Calculated properties

At the transition-state theory on r2SCAN+rVV10 level, the reaction NH2* + MeSH → SMe* + NH3 (MeSH = methanethiol) on a-Si3N4 with an areal density of 4.3 per nm² for NH2 and 4.3 per nm² for NH (1.16 nm² periodic slab, gas held at 10 Pa) (remark: this method missed its lab check on sticking probabilities; its edge-sharing tetrahedra may be unusually reactive; one patch of a glass that a learned potential made; the slab has a lower form) shows an activation energy of the reaction from the adsorbed state, from the local Arrhenius slope at 250 °C of 1.18 eV, a base-10 logarithm of the Arrhenius A factor for reaction from the adsorbed precursor state in s⁻¹ at 250 °C of 11.8, a log10(k/s⁻¹) from the adsorbed state at 250 °C of 0.4, a decadic logarithm of the reverse reaction rate constant, k in s⁻¹, at 250 °C of 0.4 and a log10 of the probability of reaction per gas-surface collision at 250 °C of -10.6.
At the transition-state theory on ωB97M-V//r2SCAN+rVV10 level, the reaction O-[C3H9Si]* + HfCpCl3 → O-Hf(C5H5)Cl2* + [C3H9Si]Cl (HfCpCl3 = trichloro(cyclopentadienyl)hafnium) at a full inhibitor layer of (dimethylamino)trimethylsilane (bound by SiMe3(NMe2) + H* → SiC3H9* + C2H7N; 2.8 per nm²) on amorphous SiO2 with 4.1 OH per nm² (1.45 nm² cell, gas at 10 Pa) (remark: not checked against measurements; one patch of a glass that a learned potential made; the slab has a lower form; with estimated vibrations) shows an activation energy of the reaction from the adsorbed state, from the local Arrhenius slope at 250 °C of 1.77 eV, a log10(k/s⁻¹) from the adsorbed state at 250 °C of -5.7, a decadic logarithm of the reverse reaction rate constant, k in s⁻¹, at 250 °C of 0.0 and a log10 of the probability of reaction per gas-surface collision at 250 °C of -17.9.